| Formula | Space group | Theory | Computed electronic band gap [eV] |
|---|---|---|---|
| tetragonal Mo8Hf | I4/mmm | HSE06 hybrid DFT | 0.00 |